Calculated properties

formula & space group & system & functional & lowest ω$_{opt}$(Γ) (< 0 if imaginary) [1/cm] \\
\hline
molybdenum diselenide & - & freestanding sheet, ε = +1% along the shortest lattice translation, zero transverse strain & DFT (PBE) & 161.2 \\
graphite (carbon) & P6$_3$/mmc & -1% biaxial strain parallel to (0001) & r2SCAN+rVV10 & 46.62 \\
Mg2HfTiO6 & Fm-3m & - & SevenNet-0 (machine-learned potential) & -298.6 \\
In4AsSb3 & P-4m2 & at 3 GPa & PET-OMAD-S (machine-learned potential) & 29.94 \\